Computed values

Task: estimate the HSE06 ΔSCF on r²SCAN+rVV10 geometries result for a surface Hf atom (bonded to 6 O, and to O of the adsorbate; 1.8 Å below the adsorbate-free surface's top heavy atom) beside the adsorbed product of the step O-SiH2(NHtBu)* + H2O → O-SiH2(OH)* + tBuNH2 (earlier: SiH2(NHtBu)2 binds at O-H and loses NHtBu as tBuNH2) on hydroxylated monoclinic HfO2(-111), with 2.3 terminal OH and 2.3 bridging OH per nm² (coverage 0.76 per nm²) (remark: its lab check passed, but had no case like this; the product may have lower forms; less sure for a transition metal in a compound).
Answer: Hf 4f7/2 BE shift from the substrate signal 0.18 eV